Calculated properties

| Compound | Space group | Theory | Calculated min. direct gap [eV] |
|---|---|---|---|
| LaYAl₂O₆ | Imm2, orthorhombic | r²SCAN | 4.67 |
| K₃MgH₅ | P4/mmm, tetragonal | r²SCAN | 4.11 |
| RbInO₂ | R3̄m, rhombohedral | HSE06 | 3.80 |
| NaAs4O6Cl | Cm | HSE06 | 4.60 |
| Mg₂ZnO₃ | I4/mmm, tetragonal | HSE06 | 5.20 |
| Na₂SnTe₂ | Pnma, orthorhombic | HSE06 | 1.77 |
| LiGaSnO₄ | P4₁22, tetragonal | HSE06 | 4.76 |
| Rb2SnCl4 | Fmm2 | HSE06 | 3.43 |